DFT results

[PET-OMat-S (machine-learned potential)] Ti4V2C3N3 (P3m1), neutral C-on-N antisite (site 3 of 3), 48-atom cell, from the pure elements: ΔE_f = 1.40 eV
[SevenNet-0 (machine-learned potential)] La3ZnO6 (#36), Zn(La)^0 center (site 1 of 2), 40-atom cell, chemical potentials of the pure elements: ΔE_f = 8.43 eV
[MACE-MPA-0 (machine-learned potential)] Cd4ZnS3Se2 (#8), V(Se)^0 center (next to 4 Cd), 30-atom cell, chemical potentials of the pure elements: ΔE_f = 2.45 eV
[MACE-MPA-0 (machine-learned potential)] La2Rh4InSn3 (#115), In(i)^0 center, 30-atom cell, chemical potentials of the pure elements: ΔE_f = 1.35 eV
[HSE06] Au3InSnBi (#146), V(Au)^0 center, 24-atom cell, chemical potentials of the pure elements (remark: doubtful: it includes the strain energy of another functional's geometry): ΔE_f = 0.25 eV
[vdW-DF3-opt2] BeCdZnTe3 (#156), Te(Cd)^0 center, 24-atom cell, chemical potentials of the pure elements (remark: doubtful: it includes the strain energy of another functional's geometry): ΔE_f = 2.25 eV
[PBEsol] Pd3Pb2Te2 (Pmmn), neutral Pd vacancy (9-fold site), 28-atom cell, from the pure elements: ΔE_f = 0.91 eV
[SevenNet-l3i5 (machine-learned potential)] Mg5Ag6Al (#12), V(Mg)^0 center (site 1 of 3), 24-atom cell, chemical potentials of the pure elements: ΔE_f = 1.00 eV